DFT results

| Crystal | Symmetry | Case | Method | Remark | Result |
|---|---|---|---|---|---|
| TaSi2 | P6222 | 0.2 at.% excess Si | RPBE + dilute-defect thermodynamics | the same calculation in r2SCAN missed its lab check on diffusion in compounds; a lower path may exist | Q_eff (Ta vacancy, ∥ c, 300 °C), formation plus migration 4.98 eV; Q_eff ∥ c (300 °C, Si antisite-vacancy pair, formation + migration) 4.29 eV; Q_eff for c-axis diffusion via divacancies at 300 °C, E_f + E_m 5.39 eV; E_a,eff for Ta_i-mediated diffusion along [001] at 300 °C (formation + migration) 9.13 eV |
| Al3Ta | I4/mmm | 0.2 at.% excess Al, D022 structure | PBEsol + dilute-defect thermodynamics | the same calculation in r2SCAN missed its lab check on diffusion in compounds; a lower path may exist | effective activation energy for Ta-vacancy-mediated diffusion in the basal plane at 300 °C (formation + migration) 4.17 eV; in-plane (⟂ c) effective diffusion activation energy at 300 °C, divacancy mechanism, including formation and migration terms 4.30 eV |